Computed values

Formula; Space group; Case; Theory; DOS near E_F (about ±0.2 eV) [states/eV per atom]
PbSiP2; P3m1, trigonal; ε_biax = -1.5% in the (0001) plane, all other strains zero; DFT-LDA; 0.126